With DFT (PBEsol), we obtain for the Li-Al compound LiAl₂ (space group Fm3̄m) a formation energy per atom of 0.22 eV/atom.
With DFT (r2SCAN), we obtain for the Ti-Ru compound Ti₅Ru (space group P4/mmm) a formation energy per atom of -0.24 eV/atom.
Calculations on K₃H₂F (space group I4/mmm) with SevenNet-0 (machine-learned potential) yield a formation energy per atom of -1.02 eV/atom.
With PET-OMAD-S (machine-learned potential), we obtain for the mercury thallium lead chloride HgTl₂PbCl₄ (space group C2/m) a formation energy per atom of -0.89 eV/atom.
With SevenNet-l3i5+D3(BJ) (machine-learned potential), we obtain for the hafnium zirconium tin sulfide HfZrSnS₆ (space group Cm) a formation energy per atom of -1.28 eV/atom.
Calculations on the Cd-Y-Ag compound CdY₂Ag (space group Fm3̄m) with hybrid DFT (HSE06) (remark: doubtful: it includes the strain energy of another functional's geometry) yield a formation energy per atom of -0.37 eV/atom.
With hybrid DFT (HSE06), we obtain for the niobium cobalt nickel silicide NbCoNiSi₂ (space group I4̄m2) (remark: doubtful) a formation energy per atom of -0.57 eV/atom.
Calculations on the Zr-Co-Al compound Zr₂Co₃Al (space group R3̄m) with AM05 yield a formation energy per atom of -0.45 eV/atom.
Calculations on RuNi (space group P3m1) with r2SCAN-L (remark: doubtful: it includes the strain energy of another functional's geometry) yield a formation energy per atom of 0.16 eV/atom.
With hybrid DFT (HSE06), we obtain for Sn₅S₂Te₃ (space group Cm) a formation energy per atom of -0.29 eV/atom.
Calculations on the Sr-Y-Au-Ga compound SrYAu₂Ga₂ (space group P3̄m1) with BLYP yield a formation energy per atom of -0.81 eV/atom.
With r2SCAN+D3(BJ), we obtain for TiSSe (space group Pmn2₁) a formation energy per atom of -1.44 eV/atom.
With DFT (r2SCAN), we obtain for the strontium scandium zirconium oxide SrSc₂ZrO₆ (space group P3̄m1) a formation energy per atom of -3.53 eV/atom.
Calculations on CsRbLiAlH6 (space group P3m1) with RPA@r2SCAN yield a formation energy per atom of -0.37 eV/atom.
Calculations on Y4CNO2 (space group I4/mmm) with MACE-MPA-0 (machine-learned potential) yield a formation energy per atom of -2.12 eV/atom.
Calculations on Pt₂Ge₃SeTe₄ (space group Imm2) with hybrid DFT (HSE06) yield a formation energy per atom of -0.09 eV/atom.